Simulation summary

We ran ωB97X-D3(BJ) on the homogeneous gas-phase protolytic reaction between BBr₂NH₂ and NH₃ producing BBr(NH₂)₂ and HBr and found that its B-Br distance (reacting bond in the first reactant) is 1.92 Å, its B-Br Mayer bond order (reacting bond in the first reactant) is 1.26, its Hirshfeld charge on the B in the first reactant is 0.13 e, its H-N distance (reacting bond in the second reactant) is 1.01 Å and its H-N Mayer bond order (reacting bond in the second reactant) is 1.00.

We ran rev-vdW-DF2 on the surface reaction NH₃* → NH₂* + H* over Ru(0001) at a Me-amd coverage of 3.1 per nm² (1.59 nm² cell, Me-amd: N,N'-dimethylacetamidinate) (remark: not checked against measurements) and found that its reaction energy (each species adsorbed separately) is -0.46 eV.

We ran r2SCAN on a Zn atom (bonded to 4 O; 2.43 Å from the defect) at an O vacancy holding two H (charge +2; as one H on metal and a hydroxyl; the missing O was bonded to 4 In; nearest metals In at 2.1 Å, In at 2.3 Å, In at 2.3 Å, In at 2.6 Å and Ga at 3.5 Å) in a-In–Ga–Zn–O with cation ratio In:Ga:Zn = 3:1:2 (remark: such values missed their lab check; a learned potential made the glass) and found that its quadrupole coupling C_Q of ⁶⁷Zn is 15.9 MHz and its field-gradient asymmetry η is 0.47.

We ran harmonic transition-state theory on RPBE//rev-vdW-DF2 on the reaction TiCpCl3* + H* → TiCpCl2* + HCl* on Al-terminated Al3Ti(110) precovered with 17.1 H per nm² (in-plane cell area 1.4 nm²) (remark: the layer rearranges into a higher form than its reference, and a lower one may exist; the search may have missed a lower arrangement of the layer; may be too fast, as any rise to the separated fragments isn't counted) and found that its log10 of the forward rate constant in s⁻¹ (200 °C, per site at unit coverages) is -9.9, its log10 of the forward rate constant in s⁻¹ (300 °C, per site at unit coverages) is -5.8 and its log10 of the forward rate constant in s⁻¹ (400 °C, per site at unit coverages) is -2.9.

When Pd on Ti's site in Ti2CN (I41/amd) (an ordered alloy) is calculated with r2SCAN (remark: not checked against measurements), the solution energy (against bulk Pd and bulk Ti) is 6.17 eV.

We ran r2SCAN on an O vacancy near the interface of SiO2 on Ge(001) (0.5 Å into the amorphous SiO2 from interface 1, total charge +1, reaction: Si-H-Ge → Si-Ge + H on a nearby anion) (remark: one path at one site in one model; the products have a lower arrangement; not checked against measurements) and found that its reverse barrier is 1.77 eV and its reaction energy (final less initial state) is -0.04 eV.

When the reaction 1/2 I2(g) → I(surface) on I/Si(111), coverage 7.8 I nm⁻², adsorbed on the clean 2×2 adatom/rest-atom reconstruction (surface area of 1.53 nm² per cell) is calculated with rev-vdW-DF2//r2SCAN+rVV10 (remark: r2SCAN+rVV10 missed its lab check on metals; a rebuilt layer, which a real surface needn't reach), the mean reaction energy (from zero up to this coverage) is -1.56 eV and the mean reaction energy (from 5.2 per nm² up to this coverage) is -1.04 eV.

We ran r2SCAN on an O atom (neighbours Ga at 1.93 Å (which has 3 O), In at 2.15 Å (6 O), In at 2.22 Å (5 O); 2.9 Å from the defect) at an O vacancy holding one H (charge 0; as H on metal; the missing O was bonded to 1 In, 2 Ga and 1 Zn; nearest metals Ga at 1.8 Å, In at 1.9 Å, Zn at 2.6 Å, Ga at 2.6 Å and In at 3.6 Å) in a-In–Ga–Zn–O with cation ratio In:Ga:Zn = 1:2:1 (remark: not checked against measurements; a learned potential made the glass; this form is never the stable one in HSE06) and found that its isotropic ¹⁷O hyperfine coupling is -59.9 MHz, its principal ¹⁷O hyperfine value (smallest in size) is -45.8 MHz, its principal ¹⁷O hyperfine value (middle in size) is -46.1 MHz and its principal ¹⁷O hyperfine value (largest in size) is -87.7 MHz.

We ran rev-vdW-DF2 on SiHCl₃* on Co/Si-terminated CoSi(100) precovered with 3.4 CO/nm² (in-plane cell area 1.17 nm²) (remark: this method missed its lab check on clean surfaces; an adsorbed state may be short-lived) and found that its adsorption energy (negative if bound) is -1.49 eV.

We ran PBEsol on the band of the Si-N stretch of NH2 bonded to Si (one mode per cell) at the reacting site before the step N-Hf(NH2)(NMe2)2* + NH3 → N-Hf(NH2)2(NMe2)* + HNMe2 (earlier: Hf(NMe2)4 binds at N-H and loses NMe2 as HNMe2, then NH3 replaces the grafted group's NMe2 with NH2, releasing HNMe2) on β-Si₃N₄(0001) with NH₂ and NH coverages of 6.0 and 6.0 nm⁻² (in-plane cell area of 1.5 nm²) (remark: not checked against measurements) and found that its infrared intensity (per cell, field normal to the surface) is 14 km/mol.

We ran LAK on r2SCAN geometries on a Zn atom (bonded to 4 O; 2.71 Å from the defect) at interstitial H (charge -1; as H on metal; nearest metals Zn at 1.6 Å, Ga at 2.6 Å, Zn at 2.7 Å, Zn at 3.0 Å and Ga at 3.0 Å) in amorphous gallium zinc oxide with an atomic Ga:Zn ratio of 1:5 (remark: such values missed their lab check; a learned potential made the glass; usually not the lowest form at this charge; includes a lasting rearrangement of the glass) and found that its quadrupole coupling C_Q of ⁶⁷Zn is 19.9 MHz.

When one impact of a neutral 5 eV F atom on clean (111)-oriented copper surface (normal incidence, impact parameters 0.71 and 1.90 Å to two top-layer Cu atoms, slab at 0 K, depth measured from the topmost host atom, positive inward) is calculated with r2SCAN molecular dynamics (remark: the total energy wasn't well conserved; one trajectory, not a mean), the kinetic energy of the slab (at 1.1 fs) is 0.00 eV, the kinetic energy of the slab (at 8.3 fs) is 0.01 eV, the kinetic energy of the slab (at 15.1 fs) is 0.01 eV, the kinetic energy of the slab (at 21 fs) is 0.90 eV, the kinetic energy of the slab (at 25.5 fs) is 3.23 eV and the kinetic energy of the slab (at 35 fs) is 3.46 eV.

When substitutional silicon on the gallium site adjacent to a hydrogen interstitial in GaP (charge +1, spin 1/2, about C3v symmetry, nucleus: P with 4 Ga at 2.34 to 2.36 Å, 3.56 Å from the atom with the most spin, mean of 3 alike) is calculated with DD-PBE0 on HSE06 geometries (remark: this charge is never the stable one), the net spin on the atom (in its Voronoi cell) is 0.015 electrons.

We ran harmonic transition-state theory on r2SCAN+rVV10//rev-vdW-DF2 on Al(C₂H₅)F* → AlF* + C₂H₅* on Al-terminated NiAl(100) (remark: the same calculation in rev-vdW-DF2 missed its lab check on barriers) and found that its log10 of the forward rate constant in s⁻¹ (200 °C) is 6.5, its log10 of the forward rate constant in s⁻¹ (300 °C) is 7.5, its log10 of the forward rate constant in s⁻¹ (400 °C) is 8.3 and its log10 of the backward rate constant in s⁻¹ (300 °C, per site at unit coverages) is 4.5.

We ran r2SCAN on r2SCAN+rVV10 geometries on a surface Ir atom (bonded to 9 Ir, and to O of the adsorbate; 0.1 Å above the adsorbate-free surface's top heavy atom; one of 3 alike) beside intact adsorbed Ti(OMe)4 on bare (111)-oriented iridium surface (coverage 0.98 × 10¹⁴ cm⁻²) and found that its Bader charge of Ir (ground state) is 0.17 e, its Bader charge of Ir (with the core hole, counting its charge) is 0.00 e and its range of the initial-state Ir 4f7/2 shifts over the like atoms (highest less lowest) is 0.08 eV.

When diamond(111), with one H on each top C atom, after adsorbing 1.1 O per nm² (surface area of 0.88 nm² per cell) is calculated with r2SCAN+rVV10 (remark: this method missed its lab check on level shifts), the shift of the vacuum level from the unmodified surface (against the potential deep in the slab) is 0.13 eV.

We ran HSE06 on r2SCAN geometries on substitutional Ni on the Si site at the C-core 90° Shockley partial in SiC (F-43m) (Burgers vector 1/6⟨112⟩, line along ⟨110⟩, glide plane (111), core structure: glide set, with the double-period reconstruction, one defect per 12.3 Å of line) (remark: not checked against measurements) and found that its most stable charge state (at the core, Fermi level at mid-gap) is 0.00 e, its most stable charge state (in the bulk, Fermi level at mid-gap) is -1 e, its transition level above the bulk valence band (0/-1, at the core) is 1.17 eV, its transition level above the bulk valence band (+2/+1, in the bulk) is 0.06 eV, its transition level above the bulk valence band (+1/0, in the bulk) is 0.50 eV and its transition level above the bulk valence band (0/-1, in the bulk) is 0.92 eV.

When N on O's site near the interface of amorphous SiO2 on amorphous InGaZnO4 (1.3 Å into the amorphous InGaZnO4 from interface 1) is calculated with HSE06 (remark: one site in one model; the glass itself may hold the carrier; includes a wider rearrangement of the stack; a lower state of another sort isn't counted; an unsure charge correction; its depth differs with its charge; this method missed its lab check), the transition level above valence band of amorphous InGaZnO4 (+7/+5) is 0.68 eV and the transition level above valence band of amorphous InGaZnO4 (+5/+3) is 1.85 eV.

When Si on Mo's site beside a vacancy of S in free-standing monolayer 2H-MoS2 is calculated with dielectric-dependent range-separated hybrid r2SCAN (remark: such values missed their lab check), the transition level above valence band (-1/-2) is 2.77 eV, the transition level below conduction band (-1/-2) is -0.01 eV and the transition level relative to the vacuum level (-1/-2) is -3.89 eV.

When a Ga atom (neighbours O at 1.83, 1.87, 1.88 and 2.03 Å; nearest metal Zn at 2.89 Å; 2.4 Å from the defect) at interstitial H (charge +1; as a hydroxyl; nearest metals Ga at 2.4 Å, Ga at 2.4 Å, Zn at 2.5 Å, Zn at 2.6 Å and Zn at 2.9 Å) in amorphous gallium zinc oxide with an atomic Ga:Zn ratio of 1:1 is calculated with HSE06 on r2SCAN geometries (remark: such values missed their lab check; a learned potential made the glass), the quadrupole coupling C_Q of ⁷¹Ga is 29.0 MHz and the field-gradient asymmetry η is 0.88.

When SiH₂I₂(ads) → SiHI₂(ads) + H(ads) on iPr-amd-precovered (1.3 nm⁻²) Ni/Si-terminated NiSi(111) (1.54 nm² cell, iPr-amd: N,N'-diisopropylacetamidinate) is calculated with RPBE//rev-vdW-DF2 (remark: any barrier to entering the layer is left out), the energy of the transition state relative to the gas-phase reactant is 1.37 eV.

When the gas-phase dissociation GaCl2(iPr-amd) → GaCl2 + iPr-amd (iPr-amd: N,N'-diisopropylacetamidinato) is calculated with r2SCAN-D4//ωB97X-D3(BJ) (remark: not checked against measurements), the bond dissociation energy at 0 K is 4.06 eV.

When N on O's site in monoclinic ZrO2 (P21/c) (on the O site with 3 Zr neighbours at a mean 2.09 Å, net spin 1 μB at charge +4 and 0 μB at charge +3, in a metastable form at charge +4) is calculated with HSE06 (remark: it has rearranged away from the named sites; one charge is never the lowest (negative U); the spin is unsure; such barriers missed their lab check, and real ones can be far lower), the classical capture barrier from the configuration-coordinate curves (electron capture at charge +4) is 1.59 eV and the Marcus capture barrier (electron capture at charge +4) is 1.19 eV.

When Cu migration by the vacancy mechanism in PtAl2 (Fm-3m) (on Al's site, paired with a vacancy of Al) is calculated with optB86b-vdW on r2SCAN geometries (remark: the same calculation in r2SCAN missed its lab check), the activation energy of diffusion at a fixed vacancy concentration is 0.86 eV.

We ran detailed balance with unit sticking on r2SCAN+rVV10//rev-vdW-DF2 on PF₃/Mo₅Si₃(110) (Si-terminated) (remark: the same calculation in rev-vdW-DF2 missed its lab check on binding energies) and found that its log10 of the desorption rate constant in s⁻¹ (200 °C) is 1.5, its log10 of the desorption rate constant in s⁻¹ (300 °C) is 4.1 and its log10 of the desorption rate constant in s⁻¹ (400 °C) is 5.9.

When [Pb(C₂H₅O₇P₂)(H₂O)₃]− in water (roughly square pyramidal, singlet, ligand bound by 2 phosphoryl O, protonated at alcohol O and phosphoryl O; ligand, in any protonation state: 1-hydroxyethane-1,1-diphosphonate) is calculated with ωB97M-V/SMD//B3LYP-D4 with no outer waters, the lowest Wiberg bond order from Pb to the ligand's phosphoryl O is 0.34, the highest Wiberg bond order from Pb to the ligand's phosphoryl O is 0.37, the lowest Wiberg bond order from Pb to water is 0.12 and the highest Wiberg bond order from Pb to water is 0.20.

We ran HSE06 (partly with r2SCAN force constants) + T-matrix on P on Ga's site in α-Ga2O3 (R-3c) (neutral) (remark: not checked against measurements) and found that its lowest resonant phonon-scattering frequency (sharp or broad, from the scattering phase shifts) is 4.0 THz.

We ran PW6B95-D3(BJ)//ωB97X-D3(BJ) on the gas-phase protolysis Cu(hfac)(vtms) + H2O2 → Cu(vtms)(OOH) + Hhfac (Hhfac: hexafluoroacetylacetone (enol), hfac: hexafluoroacetylacetonate, vtms: vinyltrimethylsilane, SiC5H12) (remark: the same calculation in ωB97M-V missed its lab check on transition metals' reaction enthalpies) and found that its reaction enthalpy at 298 K is 120.6 kJ/mol.

We ran a mean-field microkinetic model on r2SCAN+rVV10//rev-vdW-DF2 (worse than guessing on published processes) on thermal ALD of Al3Ta on Al-terminated Al3Ta(110) from TaCp(CO)4, then Al(CH3)2Cl, then H2 (doses: 10 Pa for 2 s then 100 Pa for 10 s then 100 Pa for 10 s, with 5 s purges) (remark: this model missed its lab check; the model has no sink for the precursor's carbon, so any that stays limits growth; the cycles deposit an excess of the co-reactant's metal, with solid C favoured; the co-reactant alone keeps depositing its own metal; not yet steady) and found that its net Al growth per cycle (300 °C) is 1.0 atoms/nm² and its net Ta growth per cycle (300 °C) is 0.00 atoms/nm².

We ran r2SCAN ΔSCF on r2SCAN+rVV10 geometries on a Hf atom (in C8H24HfN4; bonded to 4 N, and to Cl of the surface) of reacted Hf(NMe2)4 (turned into C8H24ClHfN4 (with Cl from the slab, on Ge)) on chlorine-passivated Ge(100)-2×1 surface with a single Cl on every dimer atom (coverage 0.78 × 10¹⁴ cm⁻²) (remark: its lab check passed, but had no case like this; its calibration, in a metal, may not carry over; other products may be lower; less sure for a transition metal in a compound) and found that its core-level Hf 4f7/2 binding energy (from the vacuum level of the adsorbate-free surface, calibrated to one measured line) is 20.67 eV.

When initially unpassivated cobalt (0001) surface with hydrogen adsorbed to an areal density of 28.5 atoms/nm² (surface area of 0.63 nm² per cell) is calculated with r2SCAN+rVV10 (remark: a lower structure may exist), the number of broken back bonds in the cell is 0.

We ran r2SCAN+rVV10 on an MIM capacitor of t-phase (P42/nmc) Hf₀.₅Zr₀.₅O₂ (100) with its Ta-terminated TaN(111) top and bottom electrodes shorted (8 cation planes thick, ordered alloy, clamped to the polar phase's lattice, pseudocubic indices, fourfold axis in the plane along the polar phase's long axis, rock-salt TaN strained to fit the film, abrupt single-domain model) (remark: the same calculation in HSE06 missed its lab check; some inner layers became distorted; an electrode reconstructed; rough, as the potential in the film isn't linear) and found that its electron barrier (mean of both interfaces) is 0.49 eV and its hole barrier (mean of both interfaces) is 4.22 eV.